gaseous GaMe(NHMe), name: methyl(methylamido)gallium / binary-encounter-Bethe (BEB) theory on Hartree-Fock orbitals with an ωB97M-V threshold (remark: this method missed its lab check) / total electron-impact ionization cross section at the peak: 11.4 Å²
gaseous BBr3(NCMe), name: (acetonitrile)tribromoboron / binary-encounter-Bethe (BEB) theory on G0W0 levels//ωB97X-D3(BJ) (remark: this method missed its lab check) / total electron-impact ionization cross section at the peak: 22.2 Å²